According to DFT-r2SCAN, MoLa2O6 in #4 (no spin) has an energy of formation of -3.0 eV/atom.
As measured, GeTe (trigonal, R3m) has a formation enthalpy of -0.251 eV/atom (298 K). At the vdW-DF-cx level, germanium telluride (GeTe) in #160 shows an energy of formation of 0.0 eV/atom.
According to DFT-r2SCAN, LiSiBO4 in #82 has an energy of formation of -2.8 eV/atom.
At the r²SCAN+rVV10 level, SrIr2O5 in Pbcm shows an energy of formation of -1.5 eV/atom.
At the DFT-r2SCAN level, Al3CoO6 in #155 shows an energy of formation of -2.8 eV/atom.
Experiment gives MnF2 (P42/mnm) a formation enthalpy of -803 kJ/mol (298 K). According to DFT-HSE06, manganese(II) fluoride (MnF2) in #227 has an energy of formation of -2.8 eV/atom.
At the r²SCAN+rVV10 level, In2SnO5 in P-1 (no spin) shows an energy of formation of -1.8 eV/atom.
At the DFT-r2SCAN level, VMo2Cr in P-3m1 shows an energy of formation of 0.0 eV/atom.
According to DFT-r2SCAN, W2BaO7 in #14 has an energy of formation of -2.6 eV/atom.
According to DFT-r2SCAN, PtCo4 in #87 has an energy of formation of 0.0 eV/atom.
At the r²SCAN+rVV10 level, Te2S5 in #13 shows an energy of formation of 0.1 eV/atom.
According to DFT-r2SCAN, TaMn2Ba4SbO11F in #109 has an energy of formation of -2.8 eV/atom.
At the r²SCAN+rVV10 level, ZrTaV2Se6 in R3 shows an energy of formation of -1.1 eV/atom.
According to r²SCAN+rVV10, Ga2GeSb in Amm2 has an energy of formation of 0.0 eV/atom.
At the r²SCAN+rVV10 level, Sc2CuTe2F4 in #141 shows an energy of formation of -2.8 eV/atom.
According to vdW-DF-cx, Si3PCl in #31 has an energy of formation of -0.4 eV/atom.
At the DFT-r2SCAN level, SrGaSn5 in R3m shows an energy of formation of -0.2 eV/atom.
At the r²SCAN+rVV10 level, V6Si4O13F2 in #2 shows an energy of formation of -2.7 eV/atom.
At the DFT-r2SCAN level, IrInO in #129 shows an energy of formation of -0.6 eV/atom.
According to r²SCAN+U, V2Gd2O7 in #2 has an energy of formation of -3.1 eV/atom.
According to DFT-PBEsol, Sn2Nd2Ca2O in #139 has an energy of formation of -1.3 eV/atom.
At the DFT-r2SCAN level, Ni2GeO4 in Fd-3m shows an energy of formation of -1.5 eV/atom.
At the r²SCAN+rVV10 level, Cd5TeSe4 in #44 shows an energy of formation of -0.7 eV/atom.
According to DFT-r2SCAN, Mn2IrAl in Pnma has an energy of formation of -0.6 eV/atom.